Crystal & Symmetry & Functional & Electron effective mass m* [m_e] \\
\hline
In$_{2}$Mg$_{2}$Se$_{3}$Te$_{2}$ & #164 & DFT (LDA) & 0.10 \\